DFT results

crystal, space group, system, method, remark, isotropic HFCC of ²⁹Si [MHz], ²⁹Si anisotropic HFCC A_aniso (A∥ = A_iso + 2A_aniso) [MHz]
β-trisilicon tetranitride, #176, "nitrogen self-interstitial (N_i), charge -2, spin 1/2, about C1 symmetry, nucleus: Si with 5 N at 1.76 to 1.86 Å, 1.76 Å from the atom with the most spin", HSE06, this charge is never the stable one; the isotropic part lacks core polarization, 28.6, -0.69
diamond cubic elemental silicon, #227, "interstitial calcium atom (Ca_i), charge +1, spin 1/2, about C3v symmetry, nucleus: Si with 4 Si at 2.35 to 2.36 Å, 8.07 Å from the atom with the most spin, mean of 6 alike", r²SCAN on HSE06 geometries, probably depends on the cell's size; the isotropic part lacks core polarization, -13.6, -0.19
Si2N2O (disilicon dinitride oxide), #36, "oxygen vacancy defect (VO), charge -1, spin 1/2, about C1 symmetry, nucleus: Si with 1 O at 1.64 Å and 3 N at 1.72 to 1.74 Å, 3.18 Å from the atom with the most spin", HSE06, the isotropic part lacks core polarization, -60.5, -2.17
4H-SiC, P63mc, "interstitial Si, 4H polytype, charge +3, spin 1/2, about C3v symmetry, nucleus: Si with 4 C at 1.83 to 2.06 Å and 1 Si at 2.36 Å, 2.36 Å from the atom with the most spin, mean of 3 alike", PBEsol on HSE06 geometries, this charge is never the stable one; the isotropic part lacks core polarization, -54.2, -0.20